First-principles data

the reaction SiHI2* → SiI2* + H* on Si-terminated hexagonal MoSi2(10-11)
functional: harmonic transition-state theory on RPBE//rev-vdW-DF2
remark: the surface itself rearranges; the saddle has no imaginary mode on a rigid slab; the barrier may be too low, as DFT didn't follow the whole path
lg(k$_{rev}$/s⁻¹) at 300 °C, site-normalised, unit coverages: 7.1

reaction TiCl4* + SiCl3* → TiCl3* + SiCl4* on Si-terminated C49-TiSi2(021) (axes a < c < b)
functional: harmonic transition-state theory on RPBE//rev-vdW-DF2
remark: the surface itself rearranges; the path may rise further; only an estimate, as no saddle converged; further bonds break past the saddle
lg(k$_{rev}$/s⁻¹) at 300 °C, site-normalised, unit coverages: 13.1

the reaction Al(CH3)2I* → Al(CH3)2* + I* on Mo(110)
functional: harmonic transition-state theory on RPBE//rev-vdW-DF2
remark: the path may rise further; only an estimate, as no saddle converged; a reactant or product has no intact minimum
lg(k$_{rev}$/s⁻¹) at 300 °C, site-normalised, unit coverages: -4.7

the reaction SiCl3CH3* → CH3* + SiCl3* on Si-terminated tetragonal WSi2(112)
functional: harmonic transition-state theory on RPBE//rev-vdW-DF2
remark: only an estimate, as no saddle converged
lg(k$_{rev}$/s⁻¹) at 300 °C, site-normalised, unit coverages: -14.9
log10 of the reactive uptake coefficient per gas-surface collision at T = 300 °C: -24.0